With one-shot HSE06 on r²SCAN+rVV10 orbitals and geometries, we obtain for a Pbcn ZrO2 (001) slab in vacuum (6 cation layers) (hkl in the 5.0 × 5.6 × 5.2 Å cell setting, 2 H2O/28 Å² adsorbed on each face) (remark: not checked against measurements) an energy of the crystal that it was cut from relative to the bulk monoclinic (P21/c) phase of 108.6 meV per cation.

With r²SCAN on r²SCAN+rVV10 geometries, we obtain for a t-Hf0.5Zr0.5O2 (110) slab in vacuum (P42/nmc, 8 cation layers) (orientation given in the axes of a 3.6 × 3.6 × 5.2 Å cell, Hf planes alternating with Zr planes, 2 H2O per surface, in-plane cell area 26 Å²) (remark: not checked against measurements) an energy of the crystal that it was cut from relative to the bulk monoclinic (P21/c) phase of 114.1 meV per cation.

With r²SCAN+rVV10, we obtain for an unsupported 8-cation-layer (011) slab cleaved from ferroelectric o-HfO2 (Pca21) (spontaneous polarization along c, positive termination gains 2 F⁻ and negative termination has 2 O swapped for F, both per 37 Å²) (remark: not checked against measurements) an energy of the crystal that it was cut from relative to the bulk monoclinic (P21/c) phase of 44.8 meV per cation.